{"compound": "LaZnGa2", "space_group": "P4/mmm", "method": "DFT-HSE06", "volume [Å³ per atom]": 22.1}
{"compound": "MgAlIn2", "space_group": "I-4m2", "method": "DFT (LDA)", "volume [Å³ per atom]": 20.9}